DFT results

[vdW-DF-cx] hexagonal CuH (space group P63mc): isotropic shear modulus = 33.7 GPa, isotropic Young's modulus = 92.3 GPa, isotropic Poisson's ratio = 0.371, elastic constant C11 = 165 GPa, elastic constant C12 = 100 GPa, elastic constant C13 = 95.9 GPa
[rev-vdW-DF2] eulytine (Bi4Si3O12): isotropic shear modulus = 52.5 GPa, isotropic Young's modulus = 125 GPa, isotropic Poisson's ratio = 0.185, elastic constant C11 = 143 GPa, elastic constant C12 = 27.5 GPa, elastic constant C13 = 27.5 GPa
[DFT-r2SCAN] CoSb3 (space group Im-3): isotropic shear modulus = 65.9 GPa, isotropic Young's modulus = 160 GPa, isotropic Poisson's ratio = 0.211, elastic constant C11 = 200 GPa, elastic constant C12 = 37.8 GPa, elastic constant C13 = 37.8 GPa [lab value: shear modulus 60 GPa (skutterudite, 298 K, 99% dense), Young's modulus 148 GPa (skutterudite, 298 K, 99% dense), Poisson's ratio 0.2 (skutterudite, 298 K, 99% dense)]
[optB88-vdW] Al2ZnO4 spinel (space group Fd-3m): isotropic shear modulus = 104 GPa, isotropic Young's modulus = 265 GPa, isotropic Poisson's ratio = 0.275, elastic constant C11 = 285 GPa, elastic constant C12 = 152 GPa, elastic constant C13 = 152 GPa [lab value: shear modulus 95.1 GPa (gahnite, Voigt-Reuss-Hill average, Brillouin scattering), Young's modulus 242 GPa (spinel, ceramic, fully dense), C11 295 GPa (spinel, single crystal, 298 K, Brillouin scattering), C12 163 GPa (spinel, single crystal, 298 K, Brillouin scattering)]